{"formula": "rock-salt titanium nitride", "sg": "Fm-3m", "case": "(111) biaxial strain, ε = +2.4%", "xc": "MEAM (force field)", "E_strain [meV atom⁻¹]": 19.78, "mean in-plane stress (negative in compression) [GPa]": 13.21}
{"formula": "β-BiPd", "case": "(100) biaxial strain, ε = -0.8%", "xc": "GGA-PBEsol", "N(E) within ~0.4 eV of EF [states/eV per atom]": 0.449, "E_strain [meV atom⁻¹]": 0.691, "mean in-plane stress (negative in compression) [GPa]": -0.639}